Crystal & Functional & Result \\
\hline
MoOI adsorbed on Mo(321) & rev-vdW-DF2 & nearest-neighbour distance from adsorbate Mo to surface Mo 2.45 Å; smallest bond length between I of the adsorbate and Mo of the surface 2.93 Å; smallest bond length between O of the adsorbate and Mo of the surface 2.03 Å; d(Mo–I) in the adsorbate 3.04 Å; d(Mo–O) in the adsorbate 2.06 Å \\
Mo(NH3)(OH) adsorbed on the Mo/N-terminated (001) surface of β-Mo2N & rev-vdW-DF2 & nearest-neighbour distance from adsorbate Mo to surface Mo 2.28 Å; smallest bond length between O of the adsorbate and Mo of the surface 2.15 Å; d(Mo–N) in the adsorbate 2.24 Å; maximum N-H bond length within the adsorbate 1.03 Å; d(Mo–O) in the adsorbate 2.05 Å; d(O–H) in the adsorbate 0.98 Å \\